HSE06 run on BaCaS2 (space group P63/mmc) (remark: without LO-TO splitting) finished: highest-frequency Γ mode without LO–TO splitting = 311 cm-1